{"compound": "α-PbO2-type SnO2", "space_group": "Pbcn", "system": "uniaxial [100] strain of -1.5%", "method": "rigid-ion Morse (force field)", "E_strain [meV atom⁻¹]": 1.514, "uniaxial normal stress (compression negative) [GPa]": -2.695}